Simulation summary

Within DFT (LDA), MoTaNbC3 in No. 107 is found to have a volume per atom of 10.5 Å^3/atom.
KBiHf2O6 in Pmm2 was studied in DFT-r2SCAN (remark: doubtful), where its harmonic mean of the directional hole effective masses equals 1.728 m0.
Ag5CuSn2 in No. 6 (ε_[001] = -0.5%, uniaxial) was studied in PET-MAD-S 1.6 (machine-learned potential), where its E(ε) − E(0) equals 0.053 meV/atom and its σ_uniaxial (tensile > 0) equals -0.206 GPa.
Within DFT-PBE, WMoN2 in No. 25 (ε_[100] = +1.5%, uniaxial) is found to have a volume per atom of 10.4 Å^3/atom.
Zr2HfGeSi2N8 in No. 8 was studied in GLLB-SC, where its theoretical smallest valence-to-conduction band gap at the same k-point equals 1.958 eV.
Within DFT-PBE, Pb2SnTi3O9 in P4/mmm is found to have a lattice parameter along the a axis of 3.962 angstrom, a lattice constant c of 11.88 angstrom, a density ρ of 7.307 g cm⁻³, an average distance from each atom to its closest neighbor of 2.141 angstrom, a d_min(Sn–first shell) of 2.784 angstrom and a largest Sn–ligand distance in the first coordination shell of 2.801 angstrom.
Within MACE-MPA-0 (machine-learned potential), Hf3Ti3C4 in No. 156 is found to have a lowest zone-center optical phonon frequency (negative if imaginary) of -40.42 1/cm.
PbCaTi2O6 in No. 123 (at 3 GPa) was studied in SevenNet-0 (machine-learned potential), where its volume per atom equals 11.9 Å^3/atom.